DFT results

At the PBEsol on HSE06 geometries level, the Re_Al defect in AlN (charge -1, spin 5/2, about C3v symmetry, nucleus: Al with 4 N at 1.85 to 1.90 Å, 3.22 Å from the atom with the most spin, mean of 3 alike) shows a ²⁷Al quadrupolar coupling constant of -2.32 MHz and an integrated spin magnetization in the atom's Voronoi volume of 0.022 electrons.